Simulation summary

crystal, space group, case, theory, remark, result
tetragonal LaOF, -, -, DFT (PBE), -, calculated band-gap energy 4.90 eV
SnGeSe2, R-3m, -, DFT (PBEsol), -, frequency of the lowest Γ-point optical mode (negative values denote imaginary frequencies) -41.98 cm-1
MgAl2ZrO6, Imm2, -, DFT (PBEsol), doubtful, m_e* 2.09 m₀
InSbSeTe2, Cm, -, rev-vdW-DF2, -, atomic volume 31.6 Å³/atom
HfO2, P42/nmc, +4.5% shear strain between [001] and [100], PET-OMat-S (machine-learned potential), -, strain energy 0.718 meV/atom; shear stress 0.392 GPa
Hf3Zr2C5, R-3m, uniaxial strain ε = +1% along [0001], DFT (PBEsol), -, density of states within about 0.2 eV of the Fermi energy 0.149 states/eV per atom; strain energy 1.547 meV/atom; uniaxial stress (tension positive) 4.083 GPa
cubic BAs, F-43m, -, DFT (r2SCAN), -, direction-averaged hole mass m_h (harmonic mean) 0.218 m₀
YAH (YAlO3), -, -, GW (G0W0@PBE), -, calculated E_g (direct) 5.747 eV
Ba3La2Bi3, P-4m2, -, MS2, -, density of states within about 0.2 eV of the Fermi energy 1.183 states/eV per atom
IrAl2, P4/mmm, -, DFT-LDA, -, density of states within about 0.2 eV of the Fermi energy 0.318 states/eV per atom; average v_F 8.561 10⁵ m/s
ScIn3Ga2N6, Cm, -, BLYP, doubtful, direction-averaged hole mass m_h (harmonic mean) 1.292 m₀
WMoTe4, P2_1/m, uniaxial strain ε = -2.4% along [010], r2SCAN+D3(BJ), -, density of states within about 0.4 eV of the Fermi energy 0.264 states/eV per atom; strain energy 4.234 meV/atom; uniaxial stress (tension positive) -2.212 GPa